At the r2SCAN level, Sc2NiAg [P4/mmm] shows a real part of the dielectric constant at a wavelength of 633 nm of -1.4 and an imaginary relative permittivity (2nk) at 633 nm of 6.7.
According to r2SCAN, ScRhPtIn [I-4m2] has a real part of the dielectric constant at a wavelength of 633 nm of -0.30 and an imaginary relative permittivity (2nk) at 633 nm of 19.
According to r2SCAN, Hf2ZrCu4Ge4 [Immm] has a real part of the dielectric constant at a wavelength of 633 nm of 12 and an imaginary relative permittivity (2nk) at 633 nm of 18.
At the r2SCAN level, Sc6Sb2P [P-62m] shows a real part of the dielectric constant at a wavelength of 633 nm of -0.07 and an imaginary relative permittivity (2nk) at 633 nm of 15.
At the r2SCAN level, YSc5Se6 [C2/m] shows a real part of the dielectric constant at a wavelength of 633 nm of -3.9 and an imaginary relative permittivity (2nk) at 633 nm of 2.5.
At the r2SCAN level, Sr3Zn2In [P4/mmm] shows a real part of the dielectric constant at a wavelength of 633 nm of -7.6 and an imaginary relative permittivity (2nk) at 633 nm of 13.
At the r2SCAN+rVV10 level, Ni5SbTe2 [I4/mmm] shows a real part of the dielectric constant at a wavelength of 633 nm of -8.1 and an imaginary relative permittivity (2nk) at 633 nm of 16.
At the r2SCAN level, Ca3Cu2Ga4 [C2/m] shows a real part of the dielectric constant at a wavelength of 633 nm of -12 and an imaginary relative permittivity (2nk) at 633 nm of 20.
At the r2SCAN level, Zn3Al5 [P4/mmm] shows a real part of the dielectric constant at a wavelength of 633 nm of -41 and an imaginary relative permittivity (2nk) at 633 nm of 37.
According to r2SCAN, BaLaPd2 [P2_1/m] has a real part of the dielectric constant at a wavelength of 633 nm of 1.3 and an imaginary relative permittivity (2nk) at 633 nm of 14.
At the r2SCAN level, Mg3AgZn2 [Cmmm] shows a real part of the dielectric constant at a wavelength of 633 nm of -31 and an imaginary relative permittivity (2nk) at 633 nm of 14.
According to r2SCAN, Pt3Cu12Au [P4/mmm] has a real part of the dielectric constant at a wavelength of 633 nm of -12 and an imaginary relative permittivity (2nk) at 633 nm of 18.